We ran EAM (force field) on PtAg2Cu3 (P4mm) (remark: doubtful: it relaxed to a cell whose proportions differ from the given one's by over 8%) and found that its C44 is 57.79 GPa. When beta-tin selenide (Cmcm) ((010) plane strained biaxially by +0.8%) is calculated with HSE06@PBE (remark: doubtful), the theoretical energy gap is 0.77 eV. Experiment gives unstrained SnSe (Pnma) a band gap of 0.9 eV (approximate). When orthorhombic InGaAl3P5 (Imm2) is calculated with PET-OMat-S (machine-learned potential), the atomic volume is 21.9 A^3/atom. When trigonal Sn2GeSeTe2 (P-3m1) is calculated with DFT (PBE), the atomic volume is 29.0 A^3/atom. When 3R-LaCuO2 is calculated with DFT (PBEsol), the unit cell dimension a is 3.823 Å, the lattice constant c is 16.87 Å, the density is 5.470 g/cm3 and the mean nearest-neighbour distance is 1.960 Å. When LaCuO2 (R-3m) is measured, a = 3.833, c = 17.092 Å (delafossite). When monoclinic AlInN2 (Cm) is calculated with DFT (PBE) (remark: doubtful), the m_e* is 0.32 m_e. When orthorhombic Te2Nb2O9 (Fdd2) is calculated with DFT (PBE), the direction-averaged hole mass m_h (harmonic mean) is 1.473 m_e. When orthorhombic CoCdB2 (Amm2) (pressurized to 2.5 GPa) is calculated with PET-MAD-S 1.6 (machine-learned potential), the atomic volume is 10.6 A^3/atom. We ran r2SCAN meta-GGA on AlCu (P4/mmm) and found that its density of electronic states g(E) within roughly 0.2 eV on either side of the Fermi level is 0.322 states/eV per atom. When GaAlN2 (P-4m2) is calculated with PET-OMAD-S+D3(BJ) (machine-learned potential), the Voigt–Reuss–Hill shear modulus is 106.5 GPa, the Hill-averaged Young's modulus is 270.4 GPa, the C11 is 368.9 GPa, the C12 is 64.42 GPa, the C13 is 154.9 GPa and the C33 is 272.3 GPa. When tetragonal ThPt2Ge2 (I4/mmm) is calculated with DFT (PBEsol), the density of electronic states g(E) within roughly 0.2 eV on either side of the Fermi level is 0.488 states/eV per atom. When hexagonal Mg14InSb (P-6m2) is calculated with MACE-MPA-0 (machine-learned potential), the atomic volume is 22.9 A^3/atom. We ran PBE0@PBE on a 2D sheet of aluminum chloride (AlCl3) (biaxially strained in plane by +2%) and found that its electron affinity χ is 1.62 eV. When Mo5Ge3 (I4/mcm) is calculated with PET-OMAD-S (machine-learned potential), the atomic volume is 14.8 A^3/atom. When cubic VMn2Hf (Fm-3m) is calculated with BLYP (remark: doubtful), the atomic volume is 14.3 A^3/atom. When orthorhombic CuGe3Te4 (Cmmm) is calculated with DFT (PBE), the maximum distance from Cu to its first-shell neighbors is 2.862 Å.